Computed values

| Formula | Symmetry | Method | Remark | Excess of the smallest direct bandgap over the fundamental bandgap at the DD-r2SCANH level [eV] |
|---|---|---|---|---|
| Sr$_{3}$PbSe$_{4}$ | Pm$\bar{3}$m, #221 | DD-r²SCANH with spin-orbit coupling | - | 0.00 |
| CaAl3SiN5 | P21 | DD-r²SCANH | - | 0.10 |
| CsLa2AgSe4 | Cmcm | DD-r²SCANH with spin-orbit coupling | - | 0.09 |
| Zn$_{2}$Be$_{3}$Te$_{5}$ | C2, #5 | DD-r²SCANH with spin-orbit coupling | - | 0.72 |
| AgCdInSe$_{3}$ | Cm, #8 | DD-r²SCANH with spin-orbit coupling | - | 0.00 |
| GeTa4O12 | I-4 | DD-r²SCANH with spin-orbit coupling | - | 0.14 |
| MgSc$_{4}$Al$_{6}$O$_{16}$ | C2, #5 | DD-r²SCANH | - | 0.02 |
| Rb4NaLi3O4 | Cm | DD-r²SCANH with spin-orbit coupling | - | 0.00 |
| Ta$_{3}$Co$_{3}$GaSiAs | C222$_{1}$, #20 | DD-r²SCANH with spin-orbit coupling | - | 0.00 |
| Al$_{2}$(AsO$_{4}$)(PO$_{4}$) | P3$_{2}$21, #154 | DD-r²SCANH with spin-orbit coupling | - | 0.06 |
| CsNdTe$_{2}$ | R$\bar{3}$m, #166 | DD-r²SCANH | 4f levels left out | 0.75 |
| WTeSe | P6$_{3}$mc, #186 | DD-r²SCANH with spin-orbit coupling | - | 0.28 |